{"compound": "wurtzite aluminium nitride", "system": "palladium substitutional on aluminum (Pd_Al), charge +2, spin 1/2, about Cs symmetry, nucleus: N with 3 Al at 1.90 to 1.95 Å and 1 Pd at 1.98 Å, 1.98 Å from the atom with the most spin, mean of 2 alike", "method": "HSE", "smallest-magnitude principal value of the ¹⁴N hyperfine tensor [MHz]": -0.39, "nitrogen-14 hyperfine interaction tensor eigenvalue with the middle absolute value [MHz]": -2.89, "A(¹⁴N) principal value (largest in magnitude) [MHz]": 40.5, "core-polarization correction to the ¹⁴N Fermi-contact hyperfine coupling [MHz]": -13.0}
{"compound": "c-boron nitride", "system": "carbon–vacancy complex (C_B–V_N), charge +1, spin 1/2, about C3v symmetry, nucleus: N with 4 B at 1.52 to 1.57 Å, 4.09 Å from the atom with the most spin, mean of 3 alike", "method": "HSE", "smallest-magnitude principal value of the ¹⁴N hyperfine tensor [MHz]": 2.60, "nitrogen-14 hyperfine interaction tensor eigenvalue with the middle absolute value [MHz]": 2.64, "A(¹⁴N) principal value (largest in magnitude) [MHz]": 5.41, "core-polarization correction to the ¹⁴N Fermi-contact hyperfine coupling [MHz]": -0.68}
{"compound": "wurtzite gallium(III) nitride", "space_group": "P6₃mc, #186", "system": "cadmium–zinc complex (Cd_Ga–Zn_Ga), charge -1, spin 1/2, about C1 symmetry, nucleus: N with 3 Ga at 1.92 to 1.93 Å and 1 Zn at 2.02 Å, 3.07 Å from the atom with the most spin", "method": "HSE", "smallest-magnitude principal value of the ¹⁴N hyperfine tensor [MHz]": 5.90, "nitrogen-14 hyperfine interaction tensor eigenvalue with the middle absolute value [MHz]": 5.93, "A(¹⁴N) principal value (largest in magnitude) [MHz]": 23.7, "core-polarization correction to the ¹⁴N Fermi-contact hyperfine coupling [MHz]": -5.97}
{"compound": "beta-Si3N4", "space_group": "P63/m", "system": "Rh on Si's site, charge 0, spin 1/2, about Cs symmetry, nucleus: N with 3 Si at 1.72 Å, 4.41 Å from the atom with the most spin", "method": "HSE", "smallest-magnitude principal value of the ¹⁴N hyperfine tensor [MHz]": 2.99, "nitrogen-14 hyperfine interaction tensor eigenvalue with the middle absolute value [MHz]": 3.07, "A(¹⁴N) principal value (largest in magnitude) [MHz]": 5.94, "core-polarization correction to the ¹⁴N Fermi-contact hyperfine coupling [MHz]": -0.87}